{"compound": "Li1 N1 O2", "space_group": "No. 44", "system": "(110) slab, 13.9 Å thick", "method": "DFT-PBE", "E_vac − E_VBM [eV]": 6.26}